Simulation summary

Crystal; Theory; Nearest-neighbor Pt distance at the saddle point of the minimum-barrier hop [Å]; Transition-state height above the clean surface's topmost atom, for the lowest-barrier hop [Å]; Bader charge at the transition state for the most favourable hop [e]; Absolute value of the Hirshfeld-projected spin moment on the adatom, easiest-hop TS [μ_B]
a single Mo adatom on Pt(111) under 1.5% of biaxial tension; GGA-PBEsol; 2.30; 1.53; 0.96; 0.00